Formula & Space group & Functional & net magnetization [μB per atom] \\
\hline
SrZnO2 & Pnma & r2SCAN+rVV10 & 0.00 \\
tetragonal Sr4Sb2Te & #122 & r2SCAN+rVV10 & 0.00 \\
cubic BiLa3O6 & #206 & HSE06 & 0.00 \\
triclinic CsGa4O4H3F8 & #1 & r2SCAN & 0.00 \\
orthorhombic AlNi2NaO6 & #62 & r2SCAN+U+rVV10 & 0.00 \\
rhombohedral W2MgN4 & #166 & r2SCAN+rVV10 & 0.00 \\
rhombohedral Mo3Rh2O12 & #148 & r2SCAN & 0.00 \\
cubic TiCsCl3 & #221 & r2SCAN+U & 0.00 \\
hexagonal Al4SiC4 & - & r2SCAN & 0.00 \\
monoclinic Pt2PdBa & #8 & r2SCAN & 0.00 \\
triclinic TaLaCaO4F2 & #2 & r2SCAN & 0.00 \\
tetragonal ScBiPbO6 & #102 & r2SCAN+rVV10 & 0.00 \\
CuIn3P2S2 & P-4m2 & r2SCAN & 0.00 \\
hexagonal Nb7LaO19 & #188 & r2SCAN & 0.00 \\
orthorhombic Sn3Fe2Mn & #65 & r2SCAN & 1.26 \\
Zn2Si5O12 & P1 & r2SCAN & 0.00 \\
monoclinic Al7InN8 & #8 & r2SCAN & 0.00 \\
tetragonal Al4CoFe3 & #123 & r2SCAN & 0.00 \\
trigonal Ga2YSrAs3 & #156 & r2SCAN & 0.00 \\
trigonal Th5La2NaCsSb8 & #156 & r2SCAN+rVV10 & 0.00 \\
orthorhombic SnGa4PdPa & #25 & r2SCAN & 0.00 \\
monoclinic Tl2Ge2O7 & #12 & r2SCAN & 0.00 \\
monoclinic Ta41Sb8Se8 & #5 & r2SCAN & 0.00 \\
orthorhombic PtPd2Nb & #59 & r2SCAN & 0.00 \\
orthorhombic CdHgSeS & #24 & r2SCAN+rVV10 & 0.00 \\
monoclinic CaNaSiTe3 & #12 & r2SCAN & 0.00 \\
Ta3B4As & P-6m2 & r2SCAN & 0.00 \\
hexagonal La3LiGeS7 & #173 & r2SCAN+rVV10 & 0.00 \\
rhombohedral Ta7Li4TeO22 & #148 & r2SCANh & 0.00 \\
monoclinic Mo8IrSc7O32 & #12 & r2SCAN & 0.00 \\
rhombohedral NaSi2As3O12 & #148 & r2SCAN+rVV10 & 0.00 \\
orthorhombic In4Se5 & #57 & r2SCAN+rVV10 & 0.00 \\